Ag4ICl3 [Pm-3m]; DFT-LDA (remark: doubtful: the cell and its end members may not have kept one structure); mixing energy relative to AgCl and AgI in the Fm-3m structure: 25.34 meV/atom
Ag2ICl [P4/mmm]; DFT-LDA (remark: doubtful: the cell and its end members may not have kept one structure); mixing energy relative to AgCl and AgI in the Fm-3m structure: 30.34 meV/atom
Ag4I3Cl [Pm-3m]; DFT-LDA (remark: doubtful: the cell and its end members may not have kept one structure); mixing energy relative to AgCl and AgI in the Fm-3m structure: 22.61 meV/atom